## dried amorphous SiO2, with strained, exposed Si and 1.4 free OH per nm², C atom (bonded to 3 H and C; 3.8 Å above the adsorbate-free surface's top heavy atom; one of 2 alike) of intact adsorbed SiH2(NEt2)2, coverage 0.69 per nm²
r²SCAN ΔSCF on r²SCAN+rVV10 geometries results
remark: not checked against measurements; one small patch, and a learned potential made the glass; the surface is metastable, as it has a lower form; at best metastable, as a reacted form is lower
core-level C 1s binding-energy shift (relative to C bonded to 3 H and C in gaseous SiH2(NEt2)2): 1.06 eV
initial-state part of the C 1s shift (relative to C bonded to 3 H and C in gaseous SiH2(NEt2)2): 1.51 eV
final-state (screening) part of the C 1s shift (relative to C bonded to 3 H and C in gaseous SiH2(NEt2)2): -0.45 eV